Simulation summary

reaction Ni(acac)2* → Ni(acac)* + acac* on Al/Ni-terminated NiAl(110) precovered with 1.8 acac per nm², 1.64 nm² cell, acac: acetylacetonate by r²SCAN+rVV10//rev-vdW-DF2 (remark: the same calculation in rev-vdW-DF2 missed its lab check on clean surfaces' barriers; DFT didn't follow the whole path; the clean surface's value is doubtful; it binds differently on the clean surface) → E_TS(covered) − E_TS(clean), both relative to the gas phase 0.97 eV
a-InGaZnO (In:Ga:Zn = 4:1:1), O atom (neighbours Ga at 1.90 Å (which has 4 O), In at 2.15 Å (5 O), In at 2.26 Å (5 O), In at 2.30 Å (6 O); 3.95 Å from the defect) at an O vacancy holding one H (charge +1; as H on metal; the missing O was bonded to 2 In, 1 Ga and 1 Zn; nearest metals In at 2.1 Å, Ga at 2.1 Å, In at 2.2 Å, Zn at 2.4 Å and Zn at 3.4 Å) by HSE06 ΔSCF on r²SCAN geometries (remark: not checked against measurements; a learned potential made the glass; without the cell's charged background, about 0.2 eV higher per unit of positive charge) → O 1s chemical shift in binding energy, referenced to the average of all O sites in the defect-free film 0.72 eV
polar orthorhombic (Pca21) Hf0.5Zr0.5O2 with Gd on 6.25% of the cation sites and Ta on 6.25% of the cation sites, stress-free, one quasi-random Hf14Zr14Gd2Ta2O64 cell, uniform polarization reversal with oxygen crossing the cation planes, through Pbcm by r²SCAN+rVV10 (remark: not checked against measurements) → switching barrier E_b 140.5 meV per formula unit, ΔE between final and initial polarization states, E_final − E_initial, with dopants kept on their original sites 0.4 meV per formula unit, P_sp (half the switching charge along c) 67.0 μC/cm²
gas-phase dissociation GeCl3(NMe2) → GeCl3 + NMe2 by r²SCAN-D4//ωB97X-D3(BJ) (remark: not checked against measurements) → dissociation energy at 0 K 2.75 eV
Si₂W, (3 1 0) facet, C11b structure, unreconstructed, vicinal to (110) by r²SCAN+rVV10 on rescaled PBEsol geometries (remark: not checked against measurements) → γ_surf 2.98 J m-2
Si-Si bond oxidation by H₂O₂ in water (silicon cluster model SiH₂(OH)-SiH₂F), 3 further explicit waters, etchant at 1 mol/L, multistep oxidation by PBE0-D3(BJ)/SMD//B3LYP-D4 (remark: this method missed its lab check; the change with temperature is unreliable) → base-10 logarithm of the per-bond Eyring rate in s⁻¹ at 80 °C and an etchant concentration of 1 mol L⁻¹ 3.6
β-Si₃N₄ (0001) surface with NH₂ and NH densities of 6.0 and 6.0 nm⁻², respectively, reaction N-H* + SiH3(NSi2H6) → N-SiH3* + disilazane (first ligand exchange), 1.50 nm² cell by ωB97M-V//r²SCAN+rVV10 (remark: r2SCAN+rVV10 missed its lab check on barriers; a higher saddle may lie on the way; a lower path may exist) → surface reaction barrier from the adsorbed reactant, E_act 1.13 eV, saddle-point energy relative to the separated reactants 0.57 eV, ΔE‡_rev (adsorbed products) 1.21 eV, effective energy barrier including the desorption step (largest climb from any state to any later state) 1.13 eV
fluorine substituting for oxygen in amorphous indium gallium zinc oxide (In:Ga:Zn = 3:1:2), at an O site originally bonded to Zn at 1.98 Å, Ga at 2.01 Å, In at 2.08 Å, In at 2.18 Å by HSE06 (relaxed in HSE06) (remark: a learned potential made the glass; not checked against measurements; one site in one model; may include the glass's own relaxation) → trap depth E_c − E_t (+/-) -0.48 eV
glassy In₂O₃, In atom (neighbours O at 2.03, 2.10, 2.16, 2.20 and 2.25 Å; nearest metal In at 3.32 Å; 2.56 Å from the defect) at interstitial H (charge +1; as a hydroxyl; nearest metals In at 2.6 Å, In at 2.7 Å, In at 2.8 Å, In at 2.9 Å and In at 3.1 Å) by r²SCAN (remark: not checked against measurements; a learned potential made the glass; without the cell's charged background, about 0.2 eV higher per unit of positive charge; with the core hole its sign may differ) → In 1s BE shift (initial state only) vs. mean In BE of the defect-free film 0.31 eV, initial-state contribution to the In 1s binding energy shift, referenced to the same atom with no defect present 0.47 eV
bcc Mo(110)/H/bcc Mo(110) junction with 7.1 H atoms per nm², listed from the bottom up, close-packed rows parallel by LAK + Landauer transport (remark: the same calculation in r2SCAN missed its lab check on sharp joins of pure metals; an idealized interface) → AR 0.275 fΩ m², R̄ 23.5 %, area-normalised Landauer conductance, G/A 0.8539 ×10¹⁵ S/m²
decomposition of adsorbed C₂H₄ to adsorbed CH₂CH and adsorbed H on the silicon-terminated (101̄1) face of hexagonal MoSi₂ by harmonic transition-state theory on rev-vdW-DF2 (remark: this method missed its lab check on barriers) → base-10 logarithm of the forward reaction rate constant in s⁻¹ at 200 °C 6.2, base-10 logarithm of the forward reaction rate constant in s⁻¹ at 300 °C 7.3, base-10 logarithm of the forward reaction rate constant in s⁻¹ at 400 °C 8.1, log₁₀(k_−1/s⁻¹), reverse step, per site with θ = 1 for each reacting adsorbate, T = 300 °C 7.6, log10 of the reactive sticking coefficient at 300 °C 0.0
CSnZr₂ MAX phase, r2SCAN structure by PBEsol → average carrier speed at the Fermi level 6.66 ×10⁵ m/s
freestanding (111)-oriented film of cubic ZrO₂ (P4̄3m, 5 cation layers thick), with 4 H2O taken up on each face per 45 Å² cell by LDA on r²SCAN+rVV10 geometries (remark: not checked against measurements) → bulk energy of the parent phase with respect to monoclinic P21/c bulk 65.1 meV per cation
metathesis reaction MoO₂F₂ + AlH(CH₃)₂ → MoH(O)₂F + Al(CH₃)₂F in the gas phase by transition-state theory with Eckart tunneling on ωB97M-V//ωB97X-D3(BJ) (remark: not checked against measurements; in ωB97M-V at 300 °C it's limited by collisions, so only an upper bound; overstated, as the saddle lies below the reactants) → log10 of the high-pressure-limit rate constant (cm³ molecule⁻¹ s⁻¹) at 100 °C -9.5, log10 of the high-pressure-limit rate constant (cm³ molecule⁻¹ s⁻¹) at 200 °C -9.4, log10 of the high-pressure-limit rate constant (cm³ molecule⁻¹ s⁻¹) at 300 °C -9.4, log10 of the high-pressure-limit rate constant (cm³ molecule⁻¹ s⁻¹) at 400 °C -9.3
amorphous HfO₂ film surface with an areal OH density of 6.7/nm², dimethylbis(methylcyclopentadienyl)hafnium adsorbed on a full inhibitor layer of acetic acid (bound by AcOH + OH* → C2H3O2* + H2O; 6.7 per nm²), 1.19 nm² cell by HSE06-D3(BJ)//r²SCAN+rVV10 (remark: not checked against measurements; one patch of a glass that a learned potential made) → adsorption energy for molecular (undissociated) adsorption, negative if favourable -0.87 eV
bare W(110), reaction HfCp(NMe2)3 → Hf(C5H5)(NMe2)2* + NMe2* (HfCp(NMe2)3 = (cyclopentadienyl)tris(dimethylamido)hafnium) at a full inhibitor layer of butylphosphonic acid (bound by BuPO3H2 → PC4H10O3* + ½ H2; 5.4 per nm²), less one molecule per cell,, 1.48 nm² cell, gas at 10 Pa by transition-state theory on rev-vdW-DF2//r²SCAN+rVV10 (remark: not checked against measurements; a surface atom is drawn up, over an unknown barrier; from a constrained structure, not a true saddle; the inhibitors move aside, over an unknown barrier; the reference layer relaxed to a lower form; with estimated vibrations) → log10 of the surface reaction rate constant relative to the adsorbed state, k in s⁻¹, T = 250 °C -83.9
a-InGaZnO (In:Ga:Zn = 5:1:3), O atom (bonded to 3 In and 1 Ga at 1.88 to 2.41 Å), defect-free, quenched sample 1 by LAK on r²SCAN geometries (remark: such values missed their lab check; a learned potential made the glass) → oxygen-17 quadrupolar coupling C_Q 3.32 MHz
the reaction Ti(cyclo[CCHCHCHCH])(N(CH3)2)3* → Ti(N(CH3)2)3* + cyclo[CCHCHCHCH]* on Al-terminated γ-TiAl(110) by rev-vdW-DF2 (remark: this method missed its lab check; a lower path, on which other bonds change too, may exist; the barrier may be too low, as DFT didn't follow the whole path) → activation energy (E_a) relative to the adsorbed reactant state 0.59 eV
gaseous SiHMe2, name: hydridodimethylsilicon by r²SCAN-D4//ωB97X-D3(BJ) (remark: this method's mean absolute error is over its lab check's limit) → adiabatic electron affinity 0.77 eV
Ti-doped tetragonal HfO₂ (P42/nmc) with 6.25% of the cation sites substituted, clamped to the polar phase's (111) plane at -2% biaxial strain, in its own lowest orientation, one quasi-random Hf30Ti2O64 cell by r²SCAN (remark: not checked against measurements; the tetragonal cell is distorted, and is tetragonal only on average) → average high-frequency dielectric constant ε_∞ 4.69
hydroxylated α-Al2O3(0001), with 15.3 bridging OH per nm² by HSE06//r²SCAN+rVV10 (remark: a thin slab's edges, which may be those of its other face) → vacuum-aligned VBM energy -6.31 eV
gas-phase reaction Sn(tBu)(NMe2)3 + H2O → Sn(tBu)(NMe2)2(OH) + HNMe2 by transition-state theory on ωB97M(2)//PBE0-D3(BJ) (remark: not checked against measurements; the reactants first form a complex; the barrier from the reactants' complex may be much higher) → log10 of the reaction frequency per molecule (s⁻¹) in 100 Pa of co-reactant at 200 °C 1.8, log10 of the reaction frequency per molecule (s⁻¹) in 100 Pa of co-reactant at 300 °C 1.8, log10 of the reaction frequency per molecule (s⁻¹) in 100 Pa of co-reactant at 400 °C 1.9
bare RuAl(110), Si atom (in ClSi; bonded to Cl, and to 2 Ru and Al of the surface) of reacted SiCl2 (split into ClSi (on Al and Ru) and Cl (on Al and Ru)), coverage 1.00 per nm² by PBEsol ΔSCF on r²SCAN+rVV10 geometries (remark: not checked against measurements; other products may be lower) → XPS chemical shift of Si 2p3/2 vs. Si bonded to 2 Cl in SiCl₂(g) (adsorbate-free surface work function added) -4.65 eV
amorphous In-Ga-Zn oxide (In:Ga:Zn = 5:1:6), H atom (neighbours Zn at 1.58 Å (which has 3 O), In at 2.24 Å (3 O); nearest O at 2.40 and 2.73 Å) at an O vacancy holding one H (charge -1; as H on metal; the missing O was bonded to 2 In and 2 Zn; nearest metals Zn at 1.8 Å, In at 2.0 Å, Zn at 2.3 Å, In at 2.7 Å and In at 3.7 Å) by r²SCAN (remark: such values missed their lab check, which had only other elements; a learned potential made the glass; it may ionize in a larger cell; metals trap two of the electrons, and in HSE06 such forms are almost never as stable as charge +1) → ²H C_Q 0.058 MHz, η_Q 0.29